First-principles data

According to HSE06, W on Al's site in wurtzite AlN (P63mc) (charge 0, spin 3/2, about Cs symmetry) (remark: the ground state is unsure) has a net spin on all the Al atoms of 0.37 electrons, a net spin on all the N atoms of 0.67 electrons and a net spin on all the W atoms of 1.96 electrons.